Calculated properties

| Formula | Symmetry | System | Functional | Calculated smallest direct gap [eV] |
|---|---|---|---|---|
| BiSbAlS4Br | #8 | - | DFT-LDA | 1.475 |
| SnHfS4 | #164 | lattice fixed to that of HfTiS4 | r2SCAN+rVV10 | 1.795 |